{"formula": "Au3Cu", "sg": "#123", "case": "Cd_Cu defect, 1 in 8", "xc": "PET-OMat-S (machine-learned potential)", "substitution energy [eV]": -0.02}
{"formula": "Ga3Al2P3As2", "sg": "#8", "case": "Ni_Al defect (next to 1 As and 3 P), 1 in 6", "xc": "PET-OMat-S (machine-learned potential)", "substitution energy [eV]": 2.04}
{"formula": "B4N3P", "sg": "#8", "case": "Si_N defect (site 2 of 3), 1 in 15", "xc": "PBEsol", "substitution energy [eV]": 7.03}
{"formula": "ZrTi3N4", "sg": "#221", "case": "Pb_Zr defect, 1 in 4", "xc": "r2SCAN", "substitution energy [eV]": 9.00}